DFT results

[PBE0-D3(BJ)] gas-phase reaction Hf(OMe)3(SH) → Hf(OMe)3 + SH: d(Hf-S) to the leaving ligand in the reactant = 2.470 Å, total Wiberg-Mayer bond order to the leaving ligand = 0.93, relaxed bond force constant k_relaxed for the bond that dissociates = 176 N/m, q_Bader(LG), reactant (LG = leaving group) = -0.64 e, vertical electronic dissociation energy (unrelaxed fragments) = 417 kJ/mol
[r²SCAN+rVV10] Ru/o-ZrO₂/Ru stack in short circuit ((111)-oriented Pca2_1 film, (0001)-oriented metal), t = 4 cation layers, hcp Ru strained to film, monodomain, abrupt interfaces, P = 0 for cubic fluorite (remark: not checked against measurements; rough, as the film has no bulk-like middle): zero-field OOP polarization of the mid-film geometry (ref. cubic fluorite) = 37.6 μC cm⁻², out-of-plane strain ε_33 at the film's midplane (reference: bulk at the same in-plane lattice) = 0.1 %